Calculated properties

Calculations on Ir3ScGe7 in #167 with DFT (r2SCAN) yield an Ir–Ge nearest-neighbor distance of 2.51 Å and a Sc–Ir nearest-neighbor distance of 3.16 Å.
Calculations on Cu2La2I in #187 with r²SCAN+rVV10 yield a nearest-neighbour spacing d(Cu–Cu) of 2.45 Å, a La–Cu nearest-neighbor distance of 3.05 Å and a La–I nearest-neighbor distance of 3.52 Å.